Simulation summary

Ag2Ti (space group #65) / rSCAN / magnetic moment 0.60 μB/atom
CuKO2Rb2 (space group #139) / DD-r²SCANH / theoretical band gap 4.00 eV
AgAlTa2 (space group #139) / r2SCAN / room-temperature resistivity 13.6 micro-ohm cm
Mg3O8V2 (space group #64), -1% biaxial strain in the (001) plane / r2SCAN / longest V bond length in the first coordination shell 1.790 Å / lattice strain Δd/d_0 of the (001) planes 0.740 %
CuI4Tl (space group #82) / PET-OMat-S+D3(BJ) (machine-learned potential) / second-order elastic constant C44 11.24 GPa / Poisson's ratio (Hill) 0.267 / longitudinal acoustic velocity (polycrystalline average) 2.057 km s⁻¹ / transverse acoustic velocity v_T in polycrystalline form 1.159 km s⁻¹ / θ_D^el 115.4 K
Cd2Cs2SnTe4 (space group #12) / PBEsol / volume 36.8 Å^3/atom
B2Cr (space group #166) / r2SCAN (remark: without LO-TO splitting) / highest Γ-point phonon frequency 1050 cm⁻¹
Ga2Ru (space group #70), at 6 GPa / HSE03 / theoretical minimum vertical band gap 1.430 eV
InGa4P2Bi3 (space group I-4m2) / r2SCAN / density ρ 6.408 g/cc / mean distance to the closest neighbouring atom 2.599 Å / a-axis lattice constant 4.292 Å / unit-cell parameter c 30.46 Å / average nearest-neighbor distance at the 4-coordinate Bi site 2.703 Å
AsAuKRb (space group #11) / HSE06 / theoretical minimum vertical band gap 1.548 eV / G_VRH 8.89 GPa / VRH-averaged elastic modulus E 23.19 GPa / Poisson's ratio (Hill) 0.305 / longitudinal acoustic velocity (polycrystalline average) 2.477 km s⁻¹ / transverse acoustic velocity v_T in polycrystalline form 1.313 km s⁻¹
B19 MoRh (space group #51), +2.4% uniaxial strain along [010] / PET-OMAD-S (machine-learned potential) / ΔE vs. the undeformed cell 8.854 meV per atom / uniaxial stress (+ tensile, − compressive) 8.491 GPa
L12 GeNi3, +1.6% uniaxial strain along [111], other dimensions held / HSE06 / electronic DOS in a window of about ±0.2 eV centered on the Fermi energy 0.361 states/eV per atom / Fermi velocity averaged over the Fermi surface 1.826 10⁵ m/s / ΔE vs. the undeformed cell 3.062 meV per atom / uniaxial stress (+ tensile, − compressive) 5.422 GPa
Hg3S2Se (space group #15), on the lattice of Pb3S2Se / PBEsol / lowest zone-center optical phonon frequency (negative if imaginary) -53.23 cm⁻¹
NTi (space group #189), on the lattice of TiO / HISS / lowest zone-center optical phonon frequency (negative if imaginary) 207.0 cm⁻¹
3R-NbS2 (space group #160), +4.5% shear strain between [11-20] and [0001] / GFN1-xTB (tight binding) (remark: doubtful: it relaxed to a cell whose proportions differ from the given one's by over 8%) / lowest zone-center optical phonon frequency (negative if imaginary) 145.2 cm⁻¹
FH2Tl3 (space group #71), at 1.5 GPa / HSE06 (remark: without LO-TO splitting) / highest Γ-point phonon frequency 489 cm⁻¹
Al5N4Sb (space group #160) / r2SCAN / lowest zone-center optical phonon frequency (negative if imaginary) 33.62 cm⁻¹
MgGeBi2 (space group I-42d) / r2SCAN (remark: without LO-TO splitting) / highest Γ-point phonon frequency 233 cm⁻¹
B3Nb (space group #166) / PBEsol / volume 9.8 Å^3/atom
Bi2GeSeTe3 (space group #160), +2.4% biaxial strain in the (11-20) plane / GFN1-xTB (tight binding) / lowest zone-center optical phonon frequency (negative if imaginary) 27.19 cm⁻¹
BaI6Sn2 (space group #166) / optB88-vdW / theoretical minimum vertical band gap 1.901 eV
AlCoMn2 (space group #216) / HLE17 / highest spin magnetic moment among all atomic sites 3.767 μ_B
CoPt3 (space group R-3m) / LDA / electronic DOS in a window of about ±0.2 eV centered on the Fermi energy 1.218 states/eV per atom / Fermi velocity averaged over the Fermi surface 3.947 10⁵ m/s / spin polarisation in the vicinity of the Fermi level -21.16 % / highest spin magnetic moment among all atomic sites 1.892 μ_B [measured: CoPt3 (L1_2 ordered, Pm-3m): ordered moment = 1.64 μB (for Co, bulk, chemically ordered, polarized neutron scattering)]
CdHg3TeSe3 (space group Cm) / PET-OMat-S (machine-learned potential) / lowest zone-center optical phonon frequency (negative if imaginary) 22.46 cm⁻¹
NiAs-type AsTi / vdW-DF3-opt1 / volume 17.4 Å^3/atom
Zn3Ga3Si2TaO14 (space group P321) / r²SCAN+D3(BJ) (remark: without LO-TO splitting) / highest Γ-point phonon frequency 1026 cm⁻¹
N6Ti5Zr (space group #123) / r2SCAN / room-temperature resistivity 27.1 micro-ohm cm
RbAg2H2F (space group I4/mmm) / HSE06 / lowest zone-center optical phonon frequency (negative if imaginary) -648.2 cm⁻¹
InTeS (space group Cmcm), at 3 GPa / HISS (remark: without LO-TO splitting) / highest Γ-point phonon frequency 271 cm⁻¹
S5SeSnZr2 (space group #156), at 3 GPa / HSE06+D3(BJ) / volume 20.6 Å^3/atom
Sn3SiS8 (space group P-4) / r2SCAN / volume 27.0 Å^3/atom
Ba2PdRh (space group #160), +1.5% uniaxial strain along [1-100] / PBEsol / theoretical band gap 0.00 eV